Computed values

r2SCAN run on SrUO4 (space group R-3m) finished: ρ = 7.86 g/cm3, atomisation energy per atom = 6.55 eV atom⁻¹
r2SCAN run on Ga2CrGeO8 (space group Amm2) finished: magnetic moment = 0.00 μB per atom